Ru(0001), with a full layer of H in fcc hollows, surface Ru atom (bonded to 4 H and 9 Ru; 0.1 Å above the adsorbate-free surface's top heavy atom) beside intact adsorbed O3, coverage 0.99 per nm² by r2SCAN on r2SCAN+rVV10 geometries (remark: at best metastable, as a reacted form is lower; a bond of the surface opens) => Bader charge of Ru (ground state) 0.19 e, Bader charge of Ru (with the core hole, counting its charge) -0.17 e